Within r²SCAN, CrS2 (Fd-3m) is found to have a bulk modulus K of 49 GPa. Y3Ag5Al6 (Immm) was studied in r²SCAN, where its bulk modulus K equals 90 GPa. Within r²SCAN, Mg4Pt3Au (P4/mmm) is found to have a bulk modulus K of 123 GPa. Within r²SCAN, CoPt (Cmcm) is found to have a bulk modulus K of 233 GPa. Y6ZnS5 (C2/m) was studied in r²SCAN, where its bulk modulus K equals 85 GPa. Within r²SCAN, KCuZrF7 (Cmcm) is found to have a bulk modulus K of 58 GPa. C8H7NO6 (P21/m) was studied in r2SCAN+rVV10, where its bulk modulus K equals 25 GPa. Within r²SCAN, Pt5AgAs (P4/mmm) is found to have a bulk modulus K of 207 GPa. La2Zn2In (Cmmm) was studied in r²SCAN, where its bulk modulus K equals 52 GPa. LaCoIrGe2 (I-4m2) was studied in r²SCAN, where its bulk modulus K equals 117 GPa. La2Rh (R-3m) was studied in r²SCAN, where its bulk modulus K equals 26 GPa. Within r²SCAN, Sc2GeSi (P21/m) is found to have a bulk modulus K of 102 GPa. Within r²SCAN, orthorhombic Cu8GeS6 is found to have a bulk modulus K of 70 GPa. Within r²SCAN, Sr5Mg4In (P4/mmm) is found to have a bulk modulus K of 22 GPa. Within r²SCAN, Ba3Ni(CN)3 (P63/m) is found to have a bulk modulus K of 50 GPa. Cu2F5 (C2/c) was studied in r²SCAN, where its bulk modulus K equals 70 GPa. RhAu2Zn4 (I4/mmm) was studied in r²SCAN, where its bulk modulus K equals 120 GPa. Within r2SCAN+rVV10, SnGeOF2 (C2/m) is found to have a bulk modulus K of 21 GPa. Within r²SCAN, YAgSn (P63mc) is found to have a bulk modulus K of 78 GPa. Ga2AlSn (R-3m) was studied in r²SCAN, where its bulk modulus K equals 58 GPa. Within r²SCAN, Y6ScMg5 (Immm) is found to have a bulk modulus K of 43 GPa. Within r²SCAN, Sr2IrPdGa4 (Amm2) is found to have a bulk modulus K of 61 GPa. LaNi2Zn9 (I41/amd) was studied in r²SCAN, where its bulk modulus K equals 103 GPa. Within r²SCAN, TaNb14In (P4/mmm) is found to have a bulk modulus K of 170 GPa. Within r²SCAN, MnNi6Al5 (Cmmm) is found to have a bulk modulus K of 172 GPa. Within r2SCAN+rVV10, AuTe2F (Cm) is found to have a bulk modulus K of 37 GPa. Ba5Al5Sb (P-6m2) was studied in r²SCAN, where its bulk modulus K equals 32 GPa. Within r²SCAN, PbU2S5 (P21/c) is found to have a bulk modulus K of 52 GPa. Within r²SCAN, SrCaCu4Ge2 (P-6m2) is found to have a bulk modulus K of 65 GPa. Within r²SCAN, Nb5Si3 (I4/mcm) is found to have a bulk modulus K of 201 GPa. Y2Pd2Si (C2/c) was studied in r²SCAN, where its bulk modulus K equals 108 GPa. V2OF5 (P1) was studied in r2SCAN+U, where its bulk modulus K equals 29 GPa.